First-principles data

* α-cristobalite SiO2(101) with 2.4 OSiMe3 and 2.4 OH per nm², surface Si atom (bonded to O and 2 C, and to Cl of the adsorbate; 1.4 Å below the adsorbate-free surface's top heavy atom) beside reacted BCl3 (split into CH3BCl2 (with CH3 from the slab, with no bond to the surface) and Cl (on Si)), coverage 0.61 per nm²: r2SCAN ΔSCF on r2SCAN+rVV10 geometries (remark: its lab check passed, but had no case like this; one of several forms of this termination; other products may be lower) Si 2p3/2 XPS peak position on a binding-energy scale zeroed at the adsorbate-free surface's vacuum level and calibrated with one measured line 106.68 eV, binding energy offset of the silicon 2p3/2 photoemission peak from the substrate's own peak -1.16 eV, initial-state contribution to the substrate-referenced silicon 2p3/2 binding-energy shift -0.82 eV, final-state component of the Si 2p3/2 CLS (referenced to the substrate line) -0.34 eV
* bare (100)-oriented silicon surface with asymmetric dimers in a primitive (2×2) pattern, surface Si atom (bonded to 3 Si, and to N of the adsorbate; 0.4 Å below the adsorbate-free surface's top heavy atom; one of 2 alike) beside intact adsorbed Ti(NMe2)4, coverage = 0.85/nm2: r2SCAN ΔSCF on r2SCAN+rVV10 geometries (remark: its lab check passed, but had no case like this; partly dissociated, with a bond stretched by over 18%) Si 2p3/2 XPS peak position on a binding-energy scale zeroed at the adsorbate-free surface's vacuum level and calibrated with one measured line 104.69 eV, binding energy offset of the silicon 2p3/2 photoemission peak from the substrate's own peak 0.45 eV, initial-state contribution to the substrate-referenced silicon 2p3/2 binding-energy shift 0.32 eV, final-state component of the Si 2p3/2 CLS (referenced to the substrate line) 0.13 eV
* clean RuAl(110) surface, Si atom (in C6H18N3Si; bonded to 3 N, and to Ru of the surface) of reacted SiH(NMe2)3 (split into C6H18N3Si (on Ru) and H (on Ru)), coverage = 1.00/nm2: r2SCAN ΔSCF on r2SCAN+rVV10 geometries (remark: its lab check passed, but had no case like this; other products may be lower) Si 2p3/2 binding energy (referenced to the Fermi level, calibrated to one measured line) 100.46 eV
* Ru(0001), with a quarter layer of O in hcp hollows (2×2), Si atom (bonded to 4 C) of intact adsorbed SiMe4, coverage 0.99 per nm²: RPBE ΔSCF on r2SCAN+rVV10 geometries (remark: its lab check passed, but had no case like this; the hole is probably overscreened in this small cell) Si 2p3/2 binding energy (referenced to the Fermi level, calibrated to one measured line) 100.05 eV